Calculated properties

## gas-phase ion-pair formation e⁻ + Nb(NEt2)3 → Nb(NEt2)2⁻ + NEt2⁺ (rearranged) + e⁻
r2SCAN-D4//ωB97X-D3(BJ) results
remark: not checked against measurements
thermochemical threshold energy at 0 K: 8.16 eV

## dipolar dissociation (DD) channel e⁻ + SnOF → F⁻ + [SnO]⁺ + e⁻ (gas phase)
CCSD(T)//ωB97X-D3(BJ) results
remark: not checked against measurements
thermochemical threshold energy at 0 K: 9.27 eV